{"compound": "chalcopyrite ZnGeSb₂ (1 1 2)", "method": "r2SCAN", "remark": "may be polar", "surface formation energy [J/m^2]": 0.60}
{"compound": "NaSrP (1 0 1)", "space_group": "No. 129", "method": "r2SCAN", "surface formation energy [J/m^2]": 0.65}
{"compound": "Pt₂MnGa (1 1 2)", "space_group": "No. 139", "method": "r2SCAN", "surface formation energy [J/m^2]": 1.30}
{"compound": "Sr₂CaSi₂O₇ (2 0 1)", "space_group": "No. 113", "method": "r2SCAN", "surface formation energy [J/m^2]": 0.97}
{"compound": "MnGa (1 0 0)", "space_group": "No. 51", "method": "r2SCAN", "surface formation energy [J/m^2]": 0.96}
{"compound": "KTiTe2", "space_group": "R-3m", "system": "(11-23) surface", "method": "r²SCAN+rVV10", "surface formation energy [J/m^2]": 0.41}
{"compound": "Cs2ScInSn3", "space_group": "Pnma", "system": "(201) surface", "method": "r2SCAN", "surface formation energy [J/m^2]": 0.12}
{"compound": "Ti₃MoN₄ (1 0 0)", "space_group": "No. 221", "method": "r2SCAN", "surface formation energy [J/m^2]": 1.34}
{"compound": "Sc3N", "space_group": "P-3m1", "system": "(0001) surface", "method": "r2SCAN", "surface formation energy [J/m^2]": 1.28}
{"compound": "MgGeBi2", "space_group": "I-42d", "system": "(114) surface", "method": "r²SCAN+rVV10", "surface formation energy [J/m^2]": 0.53}
{"compound": "Fe₆NiIr₃ (112̄3)", "space_group": "No. 160", "method": "r2SCAN", "surface formation energy [J/m^2]": 2.50}
{"compound": "Ge₂ClF₃ (1 0 0)", "space_group": "No. 198", "method": "r2SCAN", "remark": "perhaps lowered by a distortion", "surface formation energy [J/m^2]": 0.12}
{"compound": "pyrite-type magnesium ditelluride (3 0 2)", "method": "r2SCAN", "surface formation energy [J/m^2]": 0.42}
{"compound": "Ba₄Bi₂O₉ (1 0 1)", "space_group": "No. 14", "method": "r2SCAN", "remark": "may be polar", "surface formation energy [J/m^2]": 0.67}
{"compound": "Ba₂Fe₃RuGe₄ (1 1 0)", "space_group": "No. 5", "method": "r2SCAN", "surface formation energy [J/m^2]": 0.78}
{"compound": "Cu2GeSb2S6", "space_group": "P-42m", "system": "(100) surface", "method": "r²SCAN+rVV10", "surface formation energy [J/m^2]": 0.36}